Calculated properties

| Formula | Symmetry | Functional | Remark | Energy of formation [eV/atom] |
|---|---|---|---|---|
| AuCuSb2Se4 | I-4 | HSE06 hybrid DFT | - | -0.01 |
| Sb2Se3S | Cm | HSE06+D3(BJ) | - | -0.25 |
| CdHg3Te2Se2 | C2 | DFT (PBEsol) | - | -0.24 |
| elpasolite K2LiAlH6 | - | RPA@r2SCAN | - | -0.37 |
| Ga2AlB2P5 | R3m | r2SCAN meta-GGA | - | -0.30 |
| InGaBSb3 | Cm | r2SCAN-L | doubtful: it includes the strain energy of another functional's geometry | 0.08 |
| NbRuGe | P-6m2 | rMS-RPBEl | - | -0.47 |
| Y2Sc3In2N7 | R3m | r2SCAN+D3(BJ) | - | -1.52 |